{"compound": "RuNiIr intermetallic", "space_group": "#107", "method": "GGA-PBEsol", "ΔE_f [eV atom⁻¹]": 0.06}
{"compound": "scandium zinc carbide (Sc₃ZnC)", "space_group": "#176", "method": "HSE", "remark": "doubtful: it includes the strain energy of another functional's geometry", "ΔE_f [eV atom⁻¹]": -0.44}
{"compound": "MgGeS2", "space_group": "R-3m", "method": "r2SCAN-L", "ΔE_f [eV atom⁻¹]": -0.85}
{"compound": "niobium nickel silicide (NbNi₂Si₂)", "space_group": "#139", "method": "GGA-PBEsol", "ΔE_f [eV atom⁻¹]": -0.66}
{"compound": "GaAl₂InAs₂Sb₂", "space_group": "#6", "method": "r²SCAN", "ΔE_f [eV atom⁻¹]": -0.35}
{"compound": "Ga6P3As2Sb", "space_group": "P3m1", "method": "LAK", "remark": "doubtful: it includes the strain energy of another functional's geometry", "ΔE_f [eV atom⁻¹]": -0.42}
{"compound": "molybdenum vanadium nitride (MoV₂N)", "space_group": "#129", "method": "HSE", "ΔE_f [eV atom⁻¹]": -0.40}
{"compound": "rhombohedral AlBiO₃", "space_group": "#161", "method": "LDA", "remark": "doubtful: it includes the strain energy of another functional's geometry", "ΔE_f [eV atom⁻¹]": -2.50}